Calculated properties

An O atom (bonded to 2 In and 1 Zn; to 3 In and 1 Zn without the defect; 2.39 Å from the defect) at an O vacancy holding one H (charge -1; as H on metal; the missing O was bonded to 3 In and 1 Ga; nearest metals Ga at 2.0 Å, In at 2.2 Å, In at 2.3 Å, In at 2.7 Å and In at 3.0 Å) in a-InGaZnO₄ at a low density of 5.53 g/cm³ was studied in HSE06 on r2SCAN geometries (remark: such values missed their lab check; a learned potential made the glass; metals trap two of the electrons, and in HSE06 such forms are almost never as stable as charge +1), where its quadrupole coupling C_Q of ¹⁷O equals 3.40 MHz.